## LiCuB2Se4 [Pc]
HSE06 results
calculated E_g: 3.05 eV

## monoclinic Na3W2Br9 (sodium tungsten bromide) [Cm]
r2SCAN+rVV10 results
atomic volume: 27.7 Å^3/atom